Computed values

Formula	Functional	Remark	Adsorption energy referenced to the free atom, for the incorporated or reconstructed state [eV]
isolated W adatom on Cu(100) with 25% In in the top layer	r2SCAN+rVV10	this method missed its lab check on metal adatoms; functionals disagree on its spin; the added element's arrangement is assumed; one such structure, met by chance	-4.914
isolated Mo adatom on Al(110)	r2SCAN+rVV10	this method missed its lab check on metal adatoms; one such structure, met by chance	-5.587
isolated Ru adatom on Co(0001) with 25% Bi in the top layer	RPBE	the same calculation in r2SCAN+rVV10 missed its lab check on metal adatoms; the added element's arrangement is assumed; one such structure, met by chance	-5.681
single B adatom on one-layer MoS$_{2}$	r2SCAN+rVV10	not checked against measurements; one such structure, met by chance	-3.442
a single Co adatom on bare tetragonal W2N(001), of the β-Mo2N type	rev-vdW-DF2	the same calculation in r2SCAN+rVV10 missed its lab check on metal adatoms; the surface is metastable, as it has a lower form; one such structure, met by chance	-5.181
isolated Rh adatom at an Mg-alloyed B-type step edge on Rh(111) (Mg in alternate edge sites)	DFT-PBEsol	the same calculation in r2SCAN+rVV10 missed its lab check on metal adatoms; the added element's arrangement is assumed; one such structure, met by chance	-6.570
single Mo adatom on clean GaN(10$\bar{1}$0)	r2SCAN+rVV10	this method missed its lab check on metal adatoms; may depend on the cell and k-mesh; one such structure, met by chance	-3.351
F/graphene (single adatom)	r2SCAN+rVV10	not checked against measurements; one such structure, met by chance	-1.543
a single Co adatom on Si(111), with one Cl on each top Si atom	r2SCAN+rVV10	this method missed its lab check on metal adatoms; one such structure, met by chance	-3.294
single Mo adatom at a close-packed step on Mo(110) with 50% Sn in the edge row, at every other site	r2SCAN+rVV10	this method missed its lab check on metal adatoms; the slab's magnetism may be an artefact; the added element's arrangement is assumed; one such structure, met by chance	-5.623
isolated Ir adatom at an Ge-alloyed B-type step edge on Ir(111) (Ge in alternate edge sites)	r2SCAN+rVV10	this method missed its lab check on metal adatoms; the program warned about an electronic state; the added element's arrangement is assumed; one such structure, met by chance	-7.813
Ru(0001) B step with a triangular microfacet, Mg at every third edge position and a single Ru adatom at it	DFT-PBEsol	the same calculation in r2SCAN+rVV10 missed its lab check on metal adatoms; functionals disagree on its spin; the added element's arrangement is assumed; one such structure, met by chance	-7.123